crystal; space group; system; method; remark; result
product complex for the gas-phase abstraction reaction PtF₆ + H → PtF₅ + HF; -; 2S+1 = 2; PBE0-D3(BJ)//ωB97X-D3(BJ); "not checked against measurements; strong spin-orbit coupling is left out"; enthalpy at 298 K relative to the separated reactants -438.3 kJ/mol
the reaction CH3Cl* → CH3* + Cl* on Al-terminated θ-CuAl2(001); -; -; r2SCAN+rVV10//rev-vdW-DF2; not checked against measurements; reaction energy (each species adsorbed separately) -2.01 eV
4H-SiC; P6₃mc; vanadium at the Si position, at the k site of Si, total magnetic moment 1 μ_B for q = 0 and 2 μ_B for q = -1; HISS; -; "mass-weighted displacement ΔQ between the charge states (0/-1) 0.64 amu^½ Å; largest displacement of an atom between the charge states (0/-1) 0.07 Å"
pristine (-111) facet of m-ZrO₂; -; "F atom (in C4F4; bonded to C; F-C 1.30 Å) of reacted hexafluorobutadiene (split into C4F4 (on O and Zr) and 2 × F (on Zr)), at a coverage of 0.75/nm²"; PBEsol ΔSCF on r2SCAN+rVV10 geometries; "not checked against measurements; other products may be lower"; core-level F 1s binding-energy shift (relative to F bonded to C in gaseous C4F6, 1.31 Å from its heavy neighbour) -1.52 eV
F/InP(110) with 1.4 F atoms nm⁻² adsorbed on the originally clean surface; -; reaction F(g) → F(surface), periodic surface cell, 1.47 nm² in area; rev-vdW-DF2//r2SCAN+rVV10; r2SCAN+rVV10 missed its lab check on metals; mean reaction energy (from zero up to this coverage) -4.17 eV
hexagonal GaN; -; F(N) defect, charge +1, spin 1/2, about Cs symmetry, nucleus: N with 4 Ga at 1.90 to 1.98 Å, 3.29 Å from the atom with the most spin; HSE06 hybrid DFT; this charge is never the stable one; "isotropic ¹⁴N hyperfine coupling a 5.28 MHz; axial ¹⁴N hyperfine coupling b (A∥ = a + 2b) 0.62 MHz; quadrupole coupling eQVzz/h of ¹⁴N 0.46 MHz; field-gradient asymmetry η 0.78; net spin on the atom (in its Voronoi cell) 0.015 electrons; net s spin on the atom (in its PAW sphere) 0.002 electrons"
amorphous Ta₂O₅ film surface with an areal OH density of 4.7/nm²; -; "reaction C5H7O2* + H2 → Hacac + H* at a full inhibitor layer of acetylacetone (enol) (bound by Hacac + OH* → C5H7O2* + H2O; 3.1 per nm²), 1.27 nm² surface unit cell, gas-phase pressure of 10 Pa"; transition-state theory on HSE06-D3(BJ)//r2SCAN+rVV10; "r2SCAN+rVV10 missed its lab check on layers' densities and losses; one patch of a glass that a learned potential made; the slab has a lower form"; "Arrhenius activation energy of the reaction from the adsorbed state (250 °C) 1.09 eV; log10 of the rate constant of the reaction from the adsorbed state in s⁻¹ (250 °C) -0.2; log10 of the reverse rate constant in s⁻¹ (250 °C) 12.8; Arrhenius activation energy of desorption of the gaseous product (250 °C) 0.99 eV; log10 of the rate constant of desorption of the gaseous product in s⁻¹ (250 °C) 9.6; log10 of the reaction probability per collision (250 °C) -15.8"
a-In–Ga–Zn–O with cation ratio In:Ga:Zn = 2:1:1; -; "O atom (of a hydroxyl; neighbours Zn at 2.03 Å (which has 4 O), In at 2.21 Å (5 O), In at 2.38 Å (7 O); H at 0.969 Å; 0.97 Å from the defect) at an O vacancy holding two H (charge +2; as one H on metal and a hydroxyl; the missing O was bonded to 3 In and 1 Zn; nearest metals Zn at 1.8 Å, In at 2.1 Å, In at 2.4 Å, In at 2.4 Å and Ga at 3.8 Å)"; r2SCAN ΔSCF; "a learned potential made the glass; without the cell's charged background, about 0.2 eV higher per unit of positive charge"; core-level O 1s binding-energy shift (relative to its element's mean in the defect-free film) 1.83 eV
beta-Si₃N₄; -; Mg(Si)–Hᵢ, Cs-symmetric defect, net charge 0; HSE06 at r2SCAN's lattice; -; bond length H-N (at the defect) 1.028 Å
Ga₂O₃ (amorphous); -; "O atom (bonded to 3 Ga; 3.44 Å from the defect) at an O vacancy (charge 0; the missing O was bonded to 3 Ga; nearest metals Ga at 1.5 Å, Ga at 1.6 Å, Ga at 2.2 Å, Ga at 3.4 Å and Ga at 3.5 Å)"; r2SCAN meta-GGA; "not checked against measurements; a learned potential made the glass; with the core hole its sign may differ"; "initial-state O 1s binding-energy shift (relative to its element's mean in the defect-free film) 0.15 eV; initial-state O 1s binding-energy shift (relative to the same atom without the defect) 0.02 eV"
W(C₂H₄)F₅ adsorbed on the W(110) surface; -; -; rev-vdW-DF2; "this method missed its lab check; a bond is so stretched that an adsorbate may be little more than its pieces"; formation energy (against W(s), CH4(g), HF(g) and H2(g)) -3.07 eV
freestanding (110)-oriented Hf₀.₅Zr₀.₅O₂ thin film 3 cation layers thick, cut from the ferroelectric orthorhombic Pca2_1 phase; -; polar axis along c, alternating Hf and Zr planes, clean surfaces; r2SCAN+rVV10; "not checked against measurements; it may have no barrier to the lower form; only metastable"; "polar displacement in the film's middle as a share of the bulk's (along the bulk's direction) 83 %; polar displacement of the cations relative to the anions in the film's middle (in-plane magnitude) 0.249 Å; polar displacement of the cations relative to the anions in the film's middle (out-of-plane magnitude) 0.061 Å"
InGaZnO₄; P2/m; v(Zn) defect, Ga and Zn ordered in rows, charge +1, spin 1/2, about C1 symmetry, nucleus: In with 6 O at 2.15 to 2.23 Å, 4.69 Å from the atom with the most spin; HSE06 hybrid DFT; the state is in doubt; "quadrupole coupling eQVzz/h of ¹¹⁵In 193 MHz; field-gradient asymmetry η 0.45; net spin on the atom (in its Voronoi cell) 0.000 electrons"
gas-phase dissociative ionization e⁻ + TiCpH3 → TiCpH2⁺ (rearranged) + H + 2 e⁻; -; -; ωB97M-V//ωB97X-D3(BJ); "not checked against measurements; unsure, as CCSD(T) disagrees"; thermochemical threshold energy at 0 K 8.64 eV
gas-phase dissociation CNMe⁻ (in loosely held pieces) → CN⁻ + CH3; -; parent molecule: methyl isocyanide; ωB97M-V//ωB97X-D3(BJ); "not checked against measurements; the ion is at best metastable; a dipole-bound anion wouldn't show in this basis"; dissociation energy at 0 K 0.14 eV
CH₃-covered Cu(111); -; slab area 0.9 × 10⁻¹⁴ cm² per cell; r2SCAN+rVV10//rev-vdW-DF2; -; "mean adsorption energy per adsorbate (negative if bound) (8.9 per nm²) -1.51 eV; mean adsorption energy per adsorbate (negative if bound) (10.0 per nm²) -1.43 eV"